Simulation summary

formula, space group, method, CIE L*, "CIELAB a* (+ red, − green)", CIE b*, chroma in the CIE L*a*b* colour space
tetragonal yttrium nickel zinc silicide (YNiZnSi2), "I-4m2, No. 119", DFT (r2SCAN), 73, 5, -2, 5